Simulation summary

[G₀W₀@r2SCAN, before the exciton] zinc beryllium telluride Zn3BeTe4 (P-43m, cubic): calculated Eg (G0W0, no excitonic correction) = 3.16 eV
[G₀W₀@r2SCAN, before the exciton] GaOF (Pnma, orthorhombic): calculated Eg (G0W0, no excitonic correction) = 6.28 eV
[G₀W₀@r2SCAN, before the exciton] lithium tantalum oxide LiTaO2 (P63/mmc, hexagonal): calculated Eg (G0W0, no excitonic correction) = 2.84 eV
[G₀W₀@r2SCAN, before the exciton] SnGeO4 (Cmmm, orthorhombic): calculated Eg (G0W0, no excitonic correction) = 3.50 eV
[G₀W₀@r2SCAN, before the exciton] Sr2Hf3O8 (C2/m): calculated Eg (G0W0, no excitonic correction) = 6.74 eV
[G₀W₀@r2SCAN, before the exciton] BaB4S7 (Pmn21): calculated Eg (G0W0, no excitonic correction) = 4.25 eV
[G₀W₀@r2SCAN, before the exciton] Ag3PTe4 (Pmn21): calculated Eg (G0W0, no excitonic correction) = 0.52 eV
[G₀W₀@r2SCAN, before the exciton] scheelite strontium tungstate: calculated Eg (G0W0, no excitonic correction) = 7.06 eV
[G₀W₀@r2SCAN, before the exciton] lithium orthoantimonate (Li3SbO4) (P2/c, monoclinic): calculated Eg (G0W0, no excitonic correction) = 6.24 eV
[G₀W₀@r2SCAN, before the exciton] diphosphorus tetrachloride (P2Cl4) (P21/c, monoclinic): calculated Eg (G0W0, no excitonic correction) = 4.01 eV
[G₀W₀@r2SCAN, before the exciton] yttrium zirconium molybdenum oxide Y2ZrMoO8 (I-4, tetragonal): calculated Eg (G0W0, no excitonic correction) = 4.42 eV
[G₀W₀@r2SCAN, before the exciton] cesium molybdenum oxide Cs2Mo3O10 (C2/c, monoclinic): calculated Eg (G0W0, no excitonic correction) = 5.92 eV
[G₀W₀@r2SCAN, before the exciton] ZrS3 (P21/m): calculated Eg (G0W0, no excitonic correction) = 2.26 eV
[G₀W₀@r2SCAN, before the exciton] La2O2Te (I4/mmm): calculated Eg (G0W0, no excitonic correction) = 3.33 eV
[G₀W₀@r2SCAN, before the exciton] GaAl2(PO4)3 (C2, monoclinic): calculated Eg (G0W0, no excitonic correction) = 9.11 eV
[G₀W₀@r2SCAN, before the exciton] strontium tungsten nitride SrWN3 (P1, triclinic): calculated Eg (G0W0, no excitonic correction) = 1.99 eV